Calculated properties

According to r2SCAN, Na₄Pa₃NbN₈ in R3̄m has an ab-plane hole mass of 0.59 m_e and a mh* along c of 4.4 m_e.